First-principles data

transition-state theory on optB88-vdW//r²SCAN+rVV10 gives the reaction Ru(EtCp)2 → C14H17Ru* + H* (by C-H scission; Ru(EtCp)2 = bis(ethylcyclopentadienyl)ruthenium) at a full inhibitor layer of 3-hexyne (bound by hexyne → C6H9* + ½ H2; 3.4 per nm²), less one molecule per cell, on bare W(110) (1.48 nm² cell, gas at 10 Pa) (remark: not checked against measurements; with estimated vibrations) a k_B T² d ln k/dT for the reaction from the adsorbed state at 250 °C of 0.83 eV, a log10 k_fwd (k_fwd in s⁻¹, adsorbed reactant) at 250 °C of 4.6, a common logarithm of the rate coefficient for the reverse process (per second) at 250 °C of 1.0 and a log10 of the reactive sticking coefficient at 250 °C of -4.4.

transition-state theory on HSE06-D3(BJ)//r²SCAN+rVV10 gives the reaction N-H* + MoO2Cl2 → N-MoO2Cl* + HCl at a full inhibitor layer of hexafluoroacetylacetone (enol) (bound by Hhfac + NH2* → C5HO2F6* + NH3; 1.7 per nm²) on amorphous Si₃N₄ with 4.3 NH₂ and 4.3 NH per 100 Å² of surface (1.16 nm² cell, gas at 10 Pa) (remark: not checked against measurements; its edge-sharing tetrahedra may be unusually reactive; one patch of a glass that a learned potential made; the slab has a lower form; with estimated vibrations) a k_B T² d ln k/dT for the reaction from the adsorbed state at 400 °C of 0.87 eV, a log10 k_fwd (k_fwd in s⁻¹, adsorbed reactant) at 400 °C of 4.9, a common logarithm of the rate coefficient for the reverse process (per second) at 400 °C of 10.4 and a log10 of the reactive sticking coefficient at 400 °C of -9.2.